Simulation summary

1. tetragonal rutile tin dioxide, Ru-for-Sn substitution, charge +1, spin 3/2, about D2h symmetry: DD-PBE0 on HSE06 geometries total net spin on oxygen atoms 0.80 electrons, total net spin on ruthenium atoms 2.17 electrons, total net spin on tin atoms 0.04 electrons
2. quartz (silica) [No. 154], S-for-O substitution adjacent to a Sn-for-Si substitution, charge state +1, total spin 1/2, approximate point group C1: DD-PBE0 on HSE06 geometries total net spin on oxygen atoms 0.12 electrons, total net spin on sulfur atoms 0.88 electrons, total net spin on silicon atoms 0.00 electrons, total net spin on tin atoms -0.01 electrons
3. m-zirconia, Pd-for-Zr substitution, charge state -3, total spin 1/2, approximate point group C1: DD-PBE0 on HSE06 geometries total net spin on oxygen atoms 0.21 electrons, total net spin on palladium atoms 0.75 electrons, total net spin on zirconium atoms 0.03 electrons
4. rutile (titanium dioxide), Tc-for-Ti substitution, charge state +2, total spin 1/2, approximate point group C2: r2SCAN on HSE06 geometries total net spin on oxygen atoms 0.15 electrons, total net spin on technetium atoms 0.77 electrons, total net spin on titanium atoms 0.08 electrons
5. bixbyite yttrium oxide, Si-for-Y substitution, S = 1/2 center of charge 0 and roughly C1 symmetry, on the Y site coordinated by 6 O at 2.28 Å on average: r2SCAN on HSE06 geometries (remark: this charge is never the stable one) total net spin on oxygen atoms 0.38 electrons, total net spin on silicon atoms 0.01 electrons, total net spin on yttrium atoms 0.61 electrons
6. antiferrodistortive strontium titanate, Re-for-Ti substitution, spin-1 center in the +1 charge state, symmetry close to C1: PBEsol on HSE06 geometries (remark: some of the distortion may be the host's own) total net spin on oxygen atoms 0.55 electrons, total net spin on rhenium atoms 0.99 electrons, total net spin on strontium atoms 0.03 electrons, total net spin on titanium atoms 0.43 electrons